DFT results

crystal	space group	system	method	remark	result
rhombohedral LaAlO3	R-3c, rhombohedral	N-F pair (N_O–F_O), charge 0, atom: N with 2 Al at 1.88 to 1.91 Å and 4 La at 2.52 to 2.76 Å, part of the defect	r2SCAN meta-GGA	-	N Bader charge q (ground state) -2.02 e
Ge4SeS3	P-1	interstitial Si, an ordered alloy	HSE06 hybrid DFT	a lower state may be missing; this method missed its lab check	transition level ε(-2/+2) measured from the VBM 0.84 eV; transition level ε(-2/+2) measured down from the CBM 0.80 eV
amorphous In-Zn oxide (In:Zn = 1:5)	-	Zn atom (neighbours O at 1.94, 2.02, 2.03 and 2.15 Å; nearest metal Zn at 2.84 Å; 2.38 Å from the defect) at interstitial H (charge +1; as a hydroxyl; nearest metals Zn at 2.2 Å, Zn at 2.4 Å, Zn at 2.6 Å, Zn at 2.7 Å and In at 2.8 Å)	r2SCAN ΔSCF	not checked against measurements; a learned potential made the glass; without the cell's charged background, about 0.2 eV higher per unit of positive charge	ΔEB(Zn 2p) with respect to the pristine-film Zn average 0.42 eV
bare W(110)	-	band of the bend of CH bonded to two C and three W (mixed with the C-C stretch of CH bonded to two C and two W; bend of CH bonded to two C and W; the 2nd highest in wavenumber of 3 such; one mode per cell) at the reacting site after the step RuCp2 → Ru(C5H5)* + C5H5*, 1.1 nm² cell	r2SCAN+rVV10	such values missed their lab check in r2SCAN+rVV10; the product may have lower forms	harmonic normal-mode frequency 925 cm-1
SiH3Cl adsorbed on the Br-precovered Si-terminated C54-TiSi2(111) surface (8.8 Br/nm²)	-	surface cell area 1.36 nm²	r2SCAN+rVV10//rev-vdW-DF2	the same calculation in rev-vdW-DF2 missed its lab check on clean surfaces; the surface itself rearranges; the layer rearranges into a lower form than its reference; a pose with a barely broken bond is lower; an adsorbed state may be short-lived; the search may have missed a lower arrangement of the layer; may include a further rebuilding of the surface; the layer is metastable	adsorption energy difference from the bare surface (positive if weaker) -0.02 eV
4H-SiC	-	La incorporated on the Si sublattice, 4H, site Si_k, charge 0, 2S = 1, n_def = 1 × 10²⁰ cm⁻³	r2SCAN + T-matrix and Boltzmann transport	this method missed its lab check; leaves out scattering by the defect's spin or reorientation	average phonon-defect relaxation rate 1/τ at 2 THz, force-constant change only 1.5 ns⁻¹; average phonon-defect relaxation rate 1/τ at 3 THz, force-constant change only 13 ns⁻¹; average phonon-defect relaxation rate 1/τ at 4 THz, force-constant change only 190 ns⁻¹; average phonon-defect relaxation rate 1/τ at 6 THz, force-constant change only 210 ns⁻¹; average phonon-defect relaxation rate 1/τ at 8 THz, force-constant change only 120 ns⁻¹; average phonon-defect relaxation rate 1/τ at 12 THz, force-constant change only 76 ns⁻¹
ceria (CeO2)	-	Ag incorporated on the Ce sublattice	DD-RSH-CAM	-	nearest-neighbour Ag–O distance, charge state +2 1.95 Å; displacement of Ag from the lattice site in charge state +2 1.14 Å; nearest-neighbour Ag–O distance, charge state -1 1.96 Å; displacement of Ag from the lattice site in charge state -1 1.08 Å; nearest-neighbour Ag–O distance, charge state -3 2.57 Å; displacement of Ag from the lattice site in charge state -3 0.00 Å
diffusion of Zn along the (10-11)[1-210] symmetric tilt GB in hcp Ru	-	-	RPBE	the same calculation in r2SCAN missed its lab check	segregation energy, E_seg, with respect to the most stable bulk site in Ru (negative for attraction) -0.47 eV